chlorine-passivated silicon (001) surface with 2×1 periodicity, reaction SiH4(g) + Cl* → H* + SiH3Cl(g) (exchange with a surface group; the two bonds swap partners) at a surface Si atom, 2.36 nm² supercell | RPBE//r²SCAN+rVV10 (remark: not checked against measurements; includes a rearrangement after desorption) | desorption energy of the gaseous product -1.03 eV